DFT results

Formula & Functional & Remark & Adsorption energy from the free atom (negative if bound) [eV] \\
\hline
single Ru adatom on Sb-substituted Cu(111) (Sb in 1/4 of the top layer) & RPBE & the same calculation in r2SCAN+rVV10 missed its lab check on metal adatoms; the adatom is metastable, as it's lower once it enters or rearranges the surface; the added element's arrangement is assumed & -3.065 \\
lone Co adatom on 1.5% biaxially compressed Mo(110) & GGA-PBEsol & the same calculation in r2SCAN+rVV10 missed its lab check on metal adatoms; functionals disagree on its spin & -5.233 \\
single Ta atom adsorbed on Ni(111) & r2SCAN+rVV10 & this method missed its lab check on metal adatoms & -6.509 \\
a single Ru adatom on bare WC(0001), ending in W & rev-vdW-DF2 & the same calculation in r2SCAN+rVV10 missed its lab check on metal adatoms & -6.595 \\
one Co adatom on a bare (001)-oriented surface of the tetragonal W$_2$N polymorph with the β-Mo$_2$N crystal structure & rev-vdW-DF2 & the same calculation in r2SCAN+rVV10 missed its lab check on metal adatoms; the adatom is metastable, as it's lower once it enters or rearranges the surface; the surface is metastable, as it has a lower form & -4.502 \\
Ir self-adatom on Ir(100) & RPBE & the same calculation in r2SCAN+rVV10 missed its lab check on metal adatoms & -5.837 \\
Pt self-adatom on Pt(100) & RPBE & the same calculation in r2SCAN+rVV10 missed its lab check on metal adatoms & -4.606 \\
lone S ad-atom directly on TiN(100), with no layer in between & r2SCAN+rVV10 & not checked against measurements; the program warned about an electronic state & -4.213 \\
single Co adatom on monolayer h-BN & HSE06+D3(BJ)//r2SCAN+rVV10 & the same calculation in r2SCAN+rVV10 missed its lab check on metal adatoms & -0.174 \\
adsorbed Cu monomer on two Cu monolayers grown pseudomorphically on Ru(0001) & r2SCAN+rVV10 & this method missed its lab check on metal adatoms; the added element's arrangement is assumed & -3.109 \\
single Co atom adsorbed on the bare Ta-terminated θ-TaN(0001) surface & rev-vdW-DF2 & the same calculation in r2SCAN+rVV10 missed its lab check on metal adatoms; functionals disagree on its spin & -5.165 \\
isolated Rh atom adsorbed on the clean α-Al$_2$O$_3$(0001) surface & r2SCAN+rVV10 & this method missed its lab check on metal adatoms & -2.107 \\
Mo/Nb(2 ML)/Ta(110) (single adatom, pseudomorphic film) & RPBE & the same calculation in r2SCAN+rVV10 missed its lab check on metal adatoms; the added element's arrangement is assumed & -4.196 \\
isolated Ru adatom on graphene & GGA-PBEsol & the same calculation in r2SCAN+rVV10 missed its lab check on metal adatoms & -2.331 \\
a single W adatom on Si(100)-(2×1), with one Cl on each dimer atom & r2SCAN+rVV10 & this method missed its lab check on metal adatoms; the adatom is metastable, as it's lower once it enters or rearranges the surface; it lies within the top layers, so is no ordinary adatom & -3.805 \\
isolated Ag adatom on single-layer WSe$_2$ & HSE06+D3(BJ)//r2SCAN+rVV10 & the same calculation in r2SCAN+rVV10 missed its lab check on metal adatoms & -0.752 \\
single Mo adatom on a monolayer of Mo adopting the in-plane lattice of W(110) & GGA-PBEsol & the same calculation in r2SCAN+rVV10 missed its lab check on metal adatoms; the added element's arrangement is assumed & -5.898 \\
single Cu adatom on Ta-substituted Co(0001) (Ta in 1/4 of the top layer) & r2SCAN+rVV10 & this method missed its lab check on metal adatoms; the added element's arrangement is assumed & -3.836 \\
single Mo atom adsorbed on Ag(111) & r2SCAN+rVV10 & this method missed its lab check on metal adatoms & -1.944 \\
lone Ir adatom on 1.5% biaxially compressed Rh(111) & RPBE & the same calculation in r2SCAN+rVV10 missed its lab check on metal adatoms; functionals disagree on its spin & -4.395 \\
isolated P adatom on single-layer MoS$_2$ & HSE06+D3(BJ)//r2SCAN+rVV10 & not checked against measurements & -0.873 \\
Mo on 1L 1T-SnS$_2$ (one adsorbed atom) & GGA-PBEsol & the same calculation in r2SCAN+rVV10 missed its lab check on metal adatoms; functionals disagree on its spin & -5.820 \\
isolated iridium adatom on the (0001) surface of titanium subjected to 1.5% tensile biaxial strain & r2SCAN+rVV10 & this method missed its lab check on metal adatoms & -7.971 \\
a single Pt adatom on Pd(111) & RPBE & the same calculation in r2SCAN+rVV10 missed its lab check on metal adatoms; the slab's magnetism may be an artefact & -3.455 \\
lone Co ad-atom directly on GaN(10$\bar{1}$0), with no layer in between & HSE06+D3(BJ)//r2SCAN+rVV10 & the same calculation in r2SCAN+rVV10 missed its lab check on metal adatoms; functionals disagree on its spin & -2.376 \\
single Au_ad on clean NiSi(010) (standard Pnma setting, b shorter than a and c) & RPBE & the same calculation in r2SCAN+rVV10 missed its lab check on metal adatoms; the thin slab distorts; the surface is metastable, as it has a lower form & -2.997 \\